DFT results

gas-phase dissociation GaMe(NMe3) → Ga(NMe3) + CH3; CCSD(T)//ωB97X-D3(BJ) (remark: not checked against measurements); bond dissociation energy at 0 K: 2.65 eV
gas-phase reaction NbF4(NHMe) → NbF4 + NHMe; PBE0-D3(BJ); R(Nb-N_LG) in the reactant, LG = leaving group: 1.931 Å; Σ(Wiberg-Mayer bond orders) to the leaving ligand: 1.14; relaxed bond stiffness (inverse compliance) of the bond being cleaved: 397 N/m; q_Bader(leaving ligand) in the reactant: -0.36 e; electronic dissociation energy with fragments kept at their geometries in the reactant: 384 kJ mol⁻¹
gas-phase reaction Ru(dmap)3 + H2O → Ru(OH)(dmap)2 + Hdmap, dmap: 1-dimethylamino-2-propoxo; r²SCAN-D4//PBE0-D3(BJ) (remark: not checked against measurements; the saddle lies below the separated products; the reactants first form a complex; the barrier from the reactants' complex may be much higher); enthalpy of activation at 298 K (one step, relative to separated reactants): -27.9 kJ mol⁻¹
amorphous SiO2 after drying (1.4 free OH/nm², with strained, exposed Si), band of the O-H stretch of OH bonded to Si (one mode per cell) at the reacting site before the step O-H* + HfCl4 → O-HfCl3* + HCl, 1.5 nm² per periodic cell; DFT (PBEsol) (remark: such values missed their lab check in r2SCAN+rVV10; one small patch, and a learned potential made the glass); vibrational frequency in the harmonic approximation: 3744 cm-1
PH3_ad → PH2_ad + H_ad on IrSi (011) (Si-terminated, axes b < a < c); harmonic transition-state theory on RPBE//rev-vdW-DF2 (remark: the saddle has no imaginary mode on a rigid slab); base-10 logarithm of the forward reaction rate constant in s⁻¹ at 200 °C: 9.7; base-10 logarithm of the forward reaction rate constant in s⁻¹ at 300 °C: 10.2; base-10 logarithm of the forward reaction rate constant in s⁻¹ at 400 °C: 10.5; log₁₀(k_−1/s⁻¹), reverse step, per site with θ = 1 for each reacting adsorbate, T = 300 °C: 5.2; base-10 logarithm of the reactive sticking coefficient at 300 °C: -1.4
amorphous Si2N2O slab bearing NH2 (1.7 nm⁻²), OH (3.4 nm⁻²) and NH (3.4 nm⁻²), reaction N-H* + SiCl4 → N-SiCl3* + HCl, 1.18 nm² supercell, gas pressure 10 Pa; transition-state theory on rev-vdW-DF2//r²SCAN+rVV10 (remark: this method missed its lab check on sticking probabilities; its edge-sharing tetrahedra may be unusually reactive; one patch of a glass that a learned potential made; the slab has a lower form); decadic logarithm of the rate coefficient in s⁻¹ for reaction out of the adsorbed state at 250 °C: 6.2
AlH(CH2CHCH2)(a) → AlH(a) + CH2CHCH2(a), IrAl(110), Al/Ir termination; rev-vdW-DF2 (remark: this method puts whole depositions too far uphill); ΔE of reaction with adsorbates at infinite separation: -0.23 eV
RuAl (CsCl prototype), Σ5 (310)[001] symmetric tilt GB, Ta on Al site, 0.84 nm² per solute atom; DFT (r2SCAN) (remark: not checked against measurements); Rice-Wang change in cleavage work per impurity atom (negative when embrittling), impurity at its minimum-energy site on either cleaved surface: -0.13 eV; ΔW_sep (solute at its lowest-energy fracture-surface site): -0.02 J/m^2; surface segregation energy from a substitutional site in bulk RuAl, solute at its most stable site on either fracture surface (negative if bound): 0.19 eV
pristine TiN(100), C atom (bonded to H and 2 N; C-N 1.33 to 1.35 Å) of intact adsorbed 1,2,4-triazole, adsorbate coverage of 0.86 per nm²; RPBE ΔSCF on r²SCAN+rVV10 geometries (remark: its lab check passed, but had no case like this); binding energy Eb of the carbon 1s level with respect to the Fermi energy after calibration to one experimental line: 286.37 eV
elementary step AlBrI2* → AlI2* + Br* on the Al-terminated (110) surface of γ-TiAl; r²SCAN+rVV10//rev-vdW-DF2 (remark: this method puts whole depositions too far uphill; the slab's lower magnetic state isn't used); ΔE of reaction with adsorbates at infinite separation: 0.03 eV
gas-phase reaction Hf(iPr)(OMe)3 → Hf(OMe)3 + iPr; a collision-limit estimate on r²SCAN-D4//PBE0-D3(BJ) (remark: not checked against measurements); upper bound on log10(k∞/s⁻¹) at 200 °C: -6.7; upper bound on log10(k∞/s⁻¹) at 300 °C: -1.8; upper bound on log10(k∞/s⁻¹) at 400 °C: 1.6
Σ9 (111)/(-1-15)[1-10] asymmetric tilt grain boundary in L12 Al3Sc; RPBE (remark: not checked against measurements); W_sep: 1.69 J/m^2
bare Ru(0001) surface, TiCl4 adsorbed on a full inhibitor layer of aniline (bound by aniline → C6H6N* + ½ H2; 1.9 per nm²), less one molecule per cell,, 1.57 nm² supercell, gas pressure 10 Pa; transition-state theory on r²SCAN+rVV10 (remark: not checked against measurements; with estimated vibrations); log10 of the equilibrium fractional coverage of the molecular (non-dissociated) precursor state at 250 °C, ignoring its reactions: 0.0
gaseous FeCp(CO)⁺, quintet, cation of: carbonyl(cyclopentadienyl)iron; B2GP-PLYP-D3(BJ)//ωB97X-D3(BJ) (remark: the singlet is spin-contaminated, so the true gap may differ much; a ground state's spin is unsure); E(singlet) − E(quintet): 0.84 eV
antipolar Pbca-Hf0.5Zr0.5O2 with 6.25% of the host cations replaced by germanium, lattice-matched to the polar phase's (001) plane under 0% biaxial strain, own minimum-energy orientation, cation disorder from a single Hf15Zr15Ge2O64 SQS; DFT-LDA (remark: not checked against measurements); pseudocubic short-axis length: 4.948 Å; intermediate pseudocubic lattice parameter: 4.977 Å; longest pseudocubic lattice parameter: 5.214 Å
MoSi2, step along [001] on the (110) surface, C11b structure, unreconstructed, one layer high, from the vicinal (320) surface with terraces 11.3 Å wide; r²SCAN+rVV10 on rescaled PBEsol geometries (remark: this method missed its lab check); E_step per period along the step: 1221 meV; E_step per unit length: 156.3 meV/Å
amorphous oxide of In and Ga in the atomic ratio 1:2, O atom (bonded to 3 Ga at 1.83 to 1.89 Å), defect-free, melt-quenched sample 2; r²SCAN with semicore states (remark: such values missed their lab check; a learned potential made the glass); ¹⁷O quadrupolar coupling constant C_Q: 5.55 MHz
amorphous InGaZnO4 of low density (5.24 g/cm³), In atom (bonded to 6 O; 3.33 Å from the defect) at an O vacancy holding one H (charge -1; as H on metal; the missing O was bonded to 2 Ga and 1 Zn; nearest metals Zn at 1.5 Å, Ga at 1.7 Å, Ga at 2.1 Å, In at 3.3 Å and In at 3.8 Å); LAK on r²SCAN geometries (remark: such values missed their lab check, which had only other elements; a learned potential made the glass; metals trap two of the electrons, and in HSE06 such forms are almost never as stable as charge +1); ¹¹⁵In quadrupole coupling C_Q (eQV_zz/h): -275 MHz
one Bi atom on free-standing monolayer 1T-HfSe2 with two Se vacancies, one in each face and as close as they can be, at the transition state for passing through; r²SCAN+rVV10; perpendicular distance from the mid-plane of the sheet: 0.00 Å; net atomic charge of Bi from Bader analysis: -0.48 e; d_min(Bi–Hf): 2.70 Å; deformation energy, E_def, of the 2D sheet: 1.11 eV
reaction Mo((CH3)3CN)2(CH3)Cl* → Mo((CH3)3CN)2Cl* + CH3* on Mo(110); RPBE//rev-vdW-DF2 (remark: a ligand is bound by another atom than usual; further bonds break past the saddle); activation barrier relative to the adsorbed reactant: 0.18 eV
β-Si3N4(0001) functionalized with NH2 at 6.0/nm² and NH at 6.0/nm², band of the bend of NH bonded to two Si (2 modes per cell) at the reacting site before the step Mo(CO)6 → Mo(CO)5* + CO, 1.5 nm² per periodic cell; r²SCAN+rVV10 (remark: such values missed their lab check in r2SCAN+rVV10); ν̃_harm of the band's lowest-wavenumber component: 1207 cm-1; harmonic wave number of the uppermost mode in the band: 1221 cm-1; harmonic infrared absorption frequency for surface-normal polarisation: 1221 cm-1; harmonic wavenumber for an electric field parallel to the surface: 1211 cm-1
B11 ZrAg in P4/nmm, r2SCAN structure; hybrid DFT (HSE06); ρ₀λ product along a (constant mean free path approximation): 12.5 ×10⁻¹⁶ Ω m²; ρ₀λ product along c (constant mean free path approximation): 18.2 ×10⁻¹⁶ Ω m²; ρλ product (constant mean free path, from the direction-averaged conductivity): 13.9 ×10⁻¹⁶ Ω m²
a free-standing (001) film of 8 cation layers cut from polar orthorhombic (Pca21) HfO2, polar axis c, with 2 H2O taken up on each face and 1 × (H⁺ taken off on the positive face and H⁺ added on the negative face) per 26 Å² cell; r²SCAN+rVV10 (remark: not checked against measurements); relative polar displacement (film center/bulk, along P_bulk): 108 %; abs. IP polar displacement, cations vs. anions, film center: 0.002 Å; polar cation shift u⊥ w.r.t. anions (film center, toward the + face): 0.311 Å
SrTiO3 perovskite with 2 Na on Sr sites and 1 oxygen vacancy per 4 f.u., lowest-energy configuration found, zero stress, space group Cm, pseudocubic axes with a ≤ b ≤ c; DFT-LDA (remark: the same calculation in r2SCAN+rVV10 missed its lab check; omits the quantum motion that keeps real SrTiO3 non-polar); soft phonon frequency for polarization along a: 129 cm-1; soft-mode frequency along the b axis: 197 cm-1; soft-mode frequency ωs in the c direction: 113 cm-1; fractional soft-mode contribution to ε_ion along a: 0.13; ratio of the soft-mode dielectric strength to the ionic permittivity along b: 0.10; c-axis soft-mode contribution normalized to the c-axis ionic dielectric constant: 0.19
5-layer stack of WSe2 in AbA BaB CbC BaB AbA stacking, registry given bottom first, anions in caps; r²SCAN+rVV10 (remark: not checked against measurements); interlayer adhesion energy per interface: 22.21 meV Å⁻²; electrostatic potential step Δφ across the slab (vacuum above minus below): 0.0 mV; vertical electric polarisation P_2D (upwards taken as positive): 0.000 pC/m
3C-carborundum in F-43m, V_Si center, overall spin moment 0 μB when the defect charge is 0, 1 μB when it is -1, metastable arrangement when it is -1; HISS (remark: the spin is unsure; may be a broken-symmetry spin state; such values missed their lab check); lattice relaxation energy in charge state 0, starting from the relaxed structure of charge state -1: 0.41 eV; mean number of phonons emitted (Huang–Rhys factor) on relaxing in charge state 0 from the charge -1 geometry: 6.3; energy of the effective phonon mode at charge 0, 1D configuration coordinate for the 0/-1 transition: 59 meV; lattice relaxation energy in charge state -1, starting from the relaxed structure of charge state 0: 0.31 eV; mean number of phonons emitted (Huang–Rhys factor) on relaxing in charge state -1 from the charge 0 geometry: 4.8; energy of the effective phonon mode at charge -1, 1D configuration coordinate for the 0/-1 transition: 55 meV
HCl adsorbed on the clean m-ZrO2(-111) surface, coverage 0.75 per nm², reacted: split into Cl (on Zr) and H (on O), 1 Cl-H bond opened; r²SCAN+rVV10; shortest bond from adsorbate Cl to surface Zr: 2.59 Å; shortest bond from adsorbate H to surface O: 0.96 Å
amorphous Al2O3 with 7.2 OH per nm², inhibitor layer of butylsilane (bound by SiH3(nBu) + H* → SiC4H11* + H2), 1.11 nm² cell; optB88-vdW//r²SCAN+rVV10 (remark: r2SCAN+rVV10 missed its lab check on layers' densities and losses; one patch of a glass that a learned potential made; sensitive to the site; the slab has a lower form); saturation coverage, until sites run out or further molecules gain over 0.5 eV less than the first: 3.6 molecules per nm²
clean CoSi2(111) surface with Si–Co–Si trilayer termination, Si atom (bonded to 2 H and 2 N, and to Co of the surface) of intact adsorbed SiH2(NMe2)2, adsorbate coverage of 0.91 per nm²; PBEsol ΔSCF on r²SCAN+rVV10 geometries (remark: not checked against measurements; partly dissociated, with a bond stretched by over 18%); core-level Si 2p3/2 binding-energy shift (relative to Si bonded to 2 H and 2 N in gaseous SiH2(NMe2)2, after adding the adsorbate-free surface's work function): -1.12 eV
SiO2 on Si(001) under 1.5% biaxial tension, O atom (bonded to 2 Si at 1.61 to 1.62 Å with an angle of 156°; 3.7 Å from the defect's centre; 2.1 Å into the amorphous SiO2 from the interface) at a Si dangling bond (backed by three Si) (charge 0; spin moment 1 μB; 0.9 Å into the Si from the interface) in a stack; hybrid DFT (HSE06) (remark: one small model of the interface); IAO atomic charge of oxygen in the electronic ground state: -0.92 e
Ag in fcc Cu (at the Σ3 (111)[1-10] coherent twin STGB), taking the place of copper atoms, 1.51 solute atoms per square nanometre; PBEsol + Landauer transport (remark: the same calculation in r2SCAN missed its lab check on pure metals' clean boundaries; the solute hardly binds there; the solute's site lies off the boundary plane; may not be converged); solute contribution to the specific grain boundary resistance: 0.016 fΩ m²; resistance–area product (RA): 0.0427 fΩ m²; mean electron reflectance: 4.54 %; area-normalised Landauer conductance, G/A: 1.064 ×10¹⁵ S/m²
electron-impact fragmentation of GaCl2(NH2) gas into the positive ion GaCl2⁺ and the negative ion NH2⁻; ωB97M-V//ωB97X-D3(BJ) (remark: not checked against measurements); thermochemical onset at 0 K: 11.13 eV